When cubic BaF2 (Fm-3m) is calculated with PET-MAD-S 1.6 (machine-learned potential), the E_form is -4.2 eV atom⁻¹. Experiment gives BaF2 (Fm-3m) a formation enthalpy of -1207.1 kJ/mol (298 K). When a sheet of BiSb5Se9 is calculated with PET-MAD-S 1.6 (machine-learned potential), the E_form is -0.3 eV atom⁻¹. When YInGeMoS8 (I-4m2) is calculated with SevenNet-0 (machine-learned potential), the E_form is -0.6 eV atom⁻¹. We ran GGA-PBEsol on Re3MoO12 (P4/mmm) and found that its E_form is -1.8 eV atom⁻¹. When ordered Cs0.5K0.5AsF6 (P-1) is calculated with r²SCAN (remark: doubtful: it includes the strain energy of another functional's geometry), the E_form is -2.6 eV atom⁻¹. When Ga2AlAs3 (Imm2) is calculated with PET-OMat-S (machine-learned potential), the E_form is -0.4 eV atom⁻¹. When Hf2Ti2AuZn (Cm) is calculated with PET-OMat-S (machine-learned potential), the E_form is -0.3 eV atom⁻¹. We ran GGA-PBEsol on Nb2O5 (Pbam) (remark: doubtful: it includes the strain energy of another functional's geometry) and found that its E_form is -2.7 eV atom⁻¹. In experiments on Nb2O5 (phase not stated), the formation enthalpy is -463.2 kcal/mol, or -2.869 eV/atom (298 K).